* Cu (space group Fm-3m), periodically ordered alloy containing 1 Te_Cu per 16 Cu lattice sites, charge-neutral Cu₁₅Te supercell (Im-3m) under uniaxial tensile stress along [110]: DFT (PBEsol) (remark: not checked against measurements; earlier instabilities weren't tested) ideal tensile strength (ITS, first local maximum in true stress) 3.91 GPa, engineering strain corresponding to the ideal tensile strength 7.5 %, Δσ_ideal/σ_ideal(pure host) -31.1 %